Simulation summary

bare Mo(110) slab, surface Mo atom (bonded to 10 Mo, and to N of the adsorbate; 0.1 Å above the adsorbate-free surface's top heavy atom) beside intact adsorbed NH3, at a coverage of 0.89/nm² by r²SCAN on r²SCAN+rVV10 geometries -> ground-state Bader charge of Mo 0.20 e, net Bader charge of the core-ionized molybdenum atom, core-hole charge included -0.24 e